Simulation summary

* BaBi2SnS6 (No. 146): r2SCAN shifted to the HSE06 gap+SOC long-wavelength index of refraction 3.17, high-frequency relative permittivity 10.0, real refractive index (589 nm) 3.74, optical anisotropy Δn in the long-wavelength limit 0.019, birefringence at 589 nm 0.259, direct absorption onset at α = 1 μm⁻¹ 1.39 eV
* KTlCa2F8 (No. 47): DFT (r2SCAN) mean atomic volume 14.3 Å^3/atom
* Y2Pa2Se7 (No. 44): DFT (r2SCAN) maximum spin moment within an atomic sphere 0.87 Bohr magnetons, energy of the most stable non-altermagnetic spin configuration with respect to the most stable altermagnetic one -2.0 meV per magnetic atom
* Li2AgRhBr6 (No. 146): DFT (r2SCAN) minimum rhodium–bromine bond distance d_min 2.50 Å, minimum lithium–bromine bond distance d_min 2.69 Å, minimum silver–bromine bond distance d_min 2.77 Å
* PbAlAtO6 (No. 149): DFT (r2SCAN) computed Eg (direct) 0.82 eV, computed band gap with SOC 0.58 eV, computed direct band gap with SOC 0.84 eV
* Zr7Co2Pd2 (No. 44): DFT (r2SCAN) reflectivity for light of wavelength 450 nm 53 %, reflectivity for light of wavelength 550 nm 56 %, reflectivity for light of wavelength 633 nm 57 %, reflectivity for light of wavelength 650 nm 58 %
* AmCm(PO4)2 (I-4m2): DFT (r2SCAN) Am local moment -5.49 Bohr magnetons, site-projected magnetic moment of curium 6.49 Bohr magnetons
* Na2TiWO6 (P4mm): DFT (r2SCAN) mean Bader effective charge QB of Na 0.90 e, mean Bader effective charge QB of Ti 2.34 e, mean Bader effective charge QB of W 3.15 e, mean Bader effective charge QB of O -1.22 e
* Sc2Ta4Zn3C3 (No. 15): DFT (r2SCAN) mean Bader atomic volume of scandium 11.2 Å³, mean Bader atomic volume of tantalum 14.7 Å³, mean Bader atomic volume of zinc 20.0 Å³, mean Bader atomic volume of carbon 12.4 Å³
* FeCu3Al4 (No. 123): DFT (r2SCAN) mean Bader atomic volume of iron 19.3 Å³, mean Bader atomic volume of copper 17.5 Å³, mean Bader atomic volume of aluminum 7.2 Å³
* PdIn2 (No. 70): DFT (r2SCAN) density of states at the Fermi energy 0.31 per eV per atom
* Ba8Sr2Ga (No. 12): DFT (r2SCAN) log-log slope of magnetic moment versus volume 0.25, bulk modulus of elasticity 9.5 GPa
* HfCo5P2 (No. 71): DFT (r2SCAN) D(EF) with spin-orbit interaction 0.51 per eV per atom, E_coh with spin-orbit coupling 4.99 eV per atom
* Hf2AgIn3 (No. 123): DFT (r2SCAN) Vzz at the Hf nucleus 18.3 ×10²¹ V/m², (Vxx − Vyy)/Vzz at the Hf site 0.00, Hf quadrupolar coupling magnitude 1495 MHz, highest zero-field quadrupole resonance frequency of the Hf nuclei 320 MHz, Vzz at the Ag nucleus 0.79 ×10²¹ V/m², (Vxx − Vyy)/Vzz at the Ag site 0.00
* Ti6NiSb2 (No. 189): DFT (r2SCAN) formation energy -0.49 eV per atom
* ZrRuIrSn (No. 119), 119Sn Mössbauer spectrum: DFT (r2SCAN) tin isomer shift referenced to SnO2 or CaSnO3 1.27 mm/s, quadrupole splitting ΔEQ of Sn -0.23 mm/s, Vzz at the Sn nucleus 2.80 ×10²¹ V/m², (Vxx − Vyy)/Vzz at the Sn site 0.00
* ScZrNi2 (No. 38): DFT (r2SCAN) incompressibility 123 GPa
* Rb2CuPu3O12 (No. 2): DFT (r2SCAN) electron effective mass along a direction 13° from [100] 1.8 mₑ, electron effective mass along a direction 23° from [1−1−1] 3.4 mₑ, me* at 15° from the ab-plane normal 6.2 mₑ
* KSr2Nb3O9 (P-3m1): DFT (r2SCAN) small-sphere absorption in water over the 400–700 nm range 2.4 μm²/μm³, small-sphere absorption in water over the 700–1350 nm range 51 μm²/μm³
* Ca2NiRh3Sb4 (No. 115): DFT (r2SCAN) partial DOS of Ca 3d states at EF per eV and Ca atom 0.33, partial DOS of Ni 3d states at EF per eV and Ni atom 0.77, partial DOS of Rh 4d states at EF per eV and Rh atom 0.61, partial DOS of Sb 5s states at EF per eV and Sb atom 0.056, partial DOS of Sb 5p states at EF per eV and Sb atom 0.40
* MgVB4 (No. 191): DFT (r2SCAN) small-sphere absorption in water over the 400–700 nm range 16 μm²/μm³, small-sphere absorption in water over the 700–1350 nm range 6.7 μm²/μm³
* hexagonal close-packed osmium: DFT (r2SCAN) Im ε_inter at ħω = 3 eV 55, Im ε_inter at ħω = 5 eV 17
* NaTbSi2O6 (P21/c): DFT (r2SCAN) mean atomic volume 13.4 Å^3/atom
* CaAgSF (No. 129): r2SCAN shifted to the HSE06 gap long-wavelength index of refraction 2.27, high-frequency relative permittivity 5.13, real refractive index (589 nm) 2.42, optical anisotropy Δn in the long-wavelength limit 0.017, birefringence at 589 nm 0.027, direct absorption onset at α = 1 μm⁻¹ 2.34 eV
* Rb2Ca2NpO6 (No. 12): DFT (r2SCAN) electron effective mass for density of states calculations 8.0 mₑ, CB effective density of states at room temperature 5.7e+20 cm^-3, energy separation to the next conduction band of the same spin 0.00 eV, energy distance to the bottom of the conduction band of opposite spin 0.11 eV, valence-band density-of-states effective mass 30 mₑ, effective density of states for holes at room temperature 4.2e+21 cm^-3
* LiPtF6 (No. 163): DFT (r2SCAN) mean atomic volume 11.9 Å^3/atom
* Fr2NaLuBr6 (No. 225): hybrid DFT (HSE06) computed bandgap 5.58 eV
* La5ScZn6 (No. 71): DFT (r2SCAN) partial DOS of La 5d states at EF per eV and La atom 1.59, partial DOS of La 4f states at EF per eV and La atom 0.16, partial DOS of Sc 3d states at EF per eV and Sc atom 1.51, partial DOS of Zn 3d states at EF per eV and Zn atom 0.021
* K3CePa3Se8 (R-3m): r2SCAN+rVV10 n(Pa 5f) per atom summed over filled states 1.9, mean energy of the filled protactinium 5f states measured from the Fermi level -0.97 eV, n(Se 4p) per atom summed over filled states 4.6, mean energy of the filled selenium 4p states measured from the Fermi level -3.60 eV
* La2TiPt3Ga4 (No. 115): DFT (r2SCAN) Im ε_inter at ħω = 3 eV 9.8, Im ε_inter at ħω = 5 eV 7.6
* La2SbTe (R-3m): r2SCAN+rVV10 Vzz at the La nucleus 0.31 ×10²¹ V/m², (Vxx − Vyy)/Vzz at the La site 0.00, La quadrupolar coupling magnitude 1.52 MHz, highest zero-field quadrupole resonance frequency of the La nuclei 0.326 MHz, Vzz at the Sb nucleus 1.51 ×10²¹ V/m², (Vxx − Vyy)/Vzz at the Sb site 0.00
* LaMgAu2Ga2 (P-3m1): DFT (r2SCAN) Im ε_inter at ħω = 0.5 eV 38, Im ε_inter at ħω = 0.75 eV 30, Im ε_inter at ħω = 1 eV 33, Im ε_inter at ħω = 1.25 eV 22, Im ε_inter at ħω = 1.5 eV 21, Im ε_inter at ħω = 2 eV 13